DFT results

According to DFT-r2SCAN, FeAl (space group Pm$\bar{3}$m) (in tension along [111], other stresses relaxed) (remark: a lower, probably false magnetic state was set aside; run without spin, though a magnetic state lies lower at the highest stress; past the first instability in r2SCAN) has a distance between the Fe-Al neighbours that the load stretches most (at 17.5% tensile strain) of 2.890 Å, a distance between the Fe-Al neighbours that the load stretches most (at 20% tensile strain) of 2.951 Å, a distance between the Fe-Al neighbours that the load stretches most (at 22.5% tensile strain) of 3.013 Å, a distance between the Fe-Al neighbours that the load stretches most (at 25% tensile strain) of 3.074 Å, a distance between the Fe-Al neighbours that the load stretches most (at 27.5% tensile strain) of 3.136 Å and a distance between the Fe-Al neighbours that the load stretches most (at 30% tensile strain) of 3.197 Å.